DFT results

ordered Sn0.5Ge0.5N(010) surface in Ima2, 3.8-Å-thick slab / SCAN (remark: doubtful: it includes the strain energy of another functional's geometry) / specific surface energy: 1.21 J/m²
wurtzite InSb(11-20) surface in P63mc, 9.2-Å-thick slab / r²SCAN / VBM depth below vacuum: 4.99 eV; vs observed: InSb (F-43m): ionisation energy = 4.77 eV (photothreshold)
Ca3O12Pb2SrTi2 in P-4 / GGA-PBE (remark: doubtful: it includes the strain energy of another functional's geometry) / energy relative to the composition-weighted average of Sr2PbTiO6 and Ca2PbTiO6 in their I4/m forms: 1.884 meV per atom
columbite-type O2Sn(100) surface, 9.5-Å-thick slab / r²SCAN / VBM depth below vacuum: 8.29 eV; vs observed: O2Sn (P42/mnm): ionisation energy = 7.9 eV (valence band maximum relative to vacuum)